- ScZrIrAg in F-43m, neutral Ag vacancy, 32-atom cell, from the pure elements: MS-PBEl (remark: doubtful: it includes the strain energy of another functional's geometry) formation enthalpy 0.45 eV
- In2Ga2PSb3 in R-3m, neutral indium vacancy (V_{In}), relative to the pure elements, supercell of 32 atoms: r2SCAN (remark: doubtful) formation enthalpy 1.13 eV
- LaScGa6 in P4/mmm, neutral nitrogen at an interstitial site (N_{i}), relative to the pure elements, supercell of 32 atoms: SOGGA (remark: doubtful: it includes the strain energy of another functional's geometry) formation enthalpy 0.05 eV
- Ca2SnS4 in Ama2, neutral tin-on-calcium antisite defect (Sn_{Ca}) (8-fold site), relative to the pure elements, supercell of 28 atoms: PET-MAD-S 1.6+D3(BJ) (machine-learned potential) formation enthalpy 4.30 eV
- SrAg4Ge2 in P2/m, neutral oxygen at an interstitial site (O_{i}), relative to the pure elements, supercell of 28 atoms: PBEsol formation enthalpy -1.61 eV
- YPdAs in P31m, neutral arsenic vacancy (V_{As}) (next to 3 Pd and 6 Y), relative to the pure elements, supercell of 27 atoms: mBEEF (remark: doubtful: it includes the strain energy of another functional's geometry) formation enthalpy 4.11 eV
- Hf5Ga3 in P63/mcm, neutral Ga interstitial, 32-atom cell, Ga-rich: LDA (remark: doubtful: it includes the strain energy of another functional's geometry) formation enthalpy -0.57 eV
- Sr4PtPd5P6 in Immm, neutral P interstitial, 32-atom cell, from the pure elements: r2SCAN+SOC (remark: doubtful: it includes the strain energy of another functional's geometry) formation enthalpy 2.61 eV
- Cd5Zn2STe6 in P1, neutral sulfur self-interstitial (S_{i}), relative to the pure elements, supercell of 28 atoms: HSE06 (remark: doubtful: it includes the strain energy of another functional's geometry) formation enthalpy 1.07 eV
- Ga6Al2N3As5 in P1, neutral gallium vacancy (V_{Ga}) (site 4 of 6), relative to the pure elements, supercell of 32 atoms: LDA (remark: doubtful: it includes the strain energy of another functional's geometry) formation enthalpy 1.82 eV
- LiZnCl3, neutral Li vacancy in a sheet, 40-atom cell, from the pure elements: HSE06 (remark: doubtful: it includes the strain energy of another functional's geometry) formation enthalpy 5.63 eV
- Pd7B3 in P63mc, neutral boron self-interstitial (B_{i}), palladium-rich, 40 atoms/cell: PET-MAD-S 1.6 (machine-learned potential) formation enthalpy 2.26 eV
- Al3B2As5 in I-4m2, neutral aluminum vacancy (V_{Al}) (site 1 of 2), relative to the pure elements, supercell of 50 atoms: PBEsol (remark: doubtful) formation enthalpy 1.97 eV
- Mg7In in C2/m, neutral indium-on-magnesium antisite defect (In_{Mg}) (next to 2 In and 10 Mg), magnesium-rich, 32 atoms/cell: r2SCAN+SOC (remark: doubtful: it includes the strain energy of another functional's geometry) formation enthalpy 0.14 eV
- Co3Se4O10Cl2 in C2/m, neutral hydrogen at an interstitial site (H_{i}), relative to the pure elements, supercell of 38 atoms: r2SCAN+rVV10 (remark: doubtful: it includes the strain energy of another functional's geometry) formation enthalpy 0.10 eV
- Pt2AgS3 in P-3m1, neutral S-on-Pt antisite (6-fold site), 36-atom cell, from the pure elements: PBEsol formation enthalpy 1.45 eV